First-principles data

With hybrid DFT (HSE06), we obtain for Be at the B position in AlIn₂BSb₄ (space group Pmm2) (1 in 4) a calculated largest spacing between adjacent energy levels near the Fermi level of 0.655 eV and a calculated energy of the lowest unoccupied state relative to the highest occupied state of 0.000 eV.

Calculations on HgI₂Cl (space group P1) with HSE06+D3(BJ) yield a calculated largest spacing between adjacent energy levels near the Fermi level of 2.750 eV and a calculated energy of the lowest unoccupied state relative to the highest occupied state of 2.750 eV.